When a Zn atom (bonded to 4 O; to 3 O without the defect; 3.90 Å from the defect) at interstitial H (charge -1; as H on metal; nearest metals Zn at 1.6 Å, Zn at 1.7 Å, Zn at 3.1 Å, Zn at 3.5 Å and Ga at 3.5 Å) in Ga-Zn-O in the amorphous phase (Ga:Zn at. ratio 1:5) is calculated with r2SCAN meta-GGA (remark: such values missed their lab check; a learned potential made the glass; usually not the lowest form at this charge; includes a lasting rearrangement of the glass), the quadrupole coupling C_Q of ⁶⁷Zn is 18.4 MHz and the field-gradient asymmetry η is 0.81.
When a Zn atom (bonded to 3 O; to 4 O without the defect; 2.29 Å from the defect) at an O vacancy holding two H (charge 0; as two H on metals; the missing O was bonded to 4 Zn; nearest metals Zn at 1.7 Å, Zn at 2.0 Å, Zn at 2.1 Å, Zn at 2.6 Å and In at 3.1 Å) in amorphous In-Zn oxide (In:Zn = 1:5) is calculated with HSE06 on r²SCAN geometries (remark: such values missed their lab check; a learned potential made the glass), the quadrupole coupling C_Q of ⁶⁷Zn is 49.7 MHz.
When a Zn atom (bonded to 4 O; 2.96 Å from the defect) at an O vacancy (charge +2; the missing O was bonded to 2 Ga and 1 Zn; nearest metals Ga at 1.6 Å, Ga at 2.0 Å, Zn at 2.0 Å, Zn at 3.0 Å and Zn at 3.4 Å) in amorphous Ga-Zn oxide (Ga:Zn = 1:1) is calculated with r2SCAN meta-GGA (remark: such values missed their lab check; a learned potential made the glass; includes a lasting rearrangement of the glass), the quadrupole coupling C_Q of ⁶⁷Zn is 20.7 MHz and the field-gradient asymmetry η is 0.34.
When a Zn atom (with a share of the trapped electrons; neighbours O at 2.03 and 2.10 Å; H at 1.58 Å; nearest metal Zn at 2.66 Å; 1.28 Å from the defect) at an O vacancy holding one H (charge -1; as H on metal; the missing O was bonded to 1 In and 3 Zn; nearest metals Zn at 1.3 Å, In at 2.0 Å, Zn at 2.1 Å, Zn at 2.3 Å and Zn at 3.1 Å) in In-Zn-O in the amorphous phase (In:Zn at. ratio 1:3) is calculated with LAK on r²SCAN geometries (remark: such values missed their lab check; a learned potential made the glass; it may ionize in a larger cell; metals trap two of the electrons, and in HSE06 such forms are almost never as stable as charge +1), the quadrupole coupling C_Q of ⁶⁷Zn is -26.3 MHz and the field-gradient asymmetry η is 0.83.